Crystal, Symmetry, Case, Method, Calculated Eg [eV]
Ag3 K1 S1 Se3 Zr1, "R3m, #160", -, evGW0@PBEsol, 2.1
delta-NbNi3, -, "(001)-oriented surface, 4.5 Å thick film", DFT-PBEsol, 0.0
Ba3 Cu1 Pd3, -, "film with its surfaces parallel to the (001) planes, ~15 Å thick, indexed on the ordered crystal's axes, outermost Pd replaced by Rh", HSEsol+SOC, 0.0
Au1 Bi8 Ni3, "R-3, #148", "(0001)-oriented surface, 3.7 Å thick film", DFT-HSE06, 0.0
Sc5TiAs6, C2/m, "(010) surface, 17.0 Å film", DFT-HSE06, 0.0
P1 Pd1 Sr1, "I41md, #109", "(100)-oriented surface, 6.3 Å thick film", PBEsol+DMFT, 0.0
Cd1 Se2 Te2 Zn3, "R3m, #160", "(11-20)-oriented surface, 6.3 Å thick film", DFT-r2SCAN, 2.1
YScAgCu, P4mm, -, DFT-HSE06, 0.0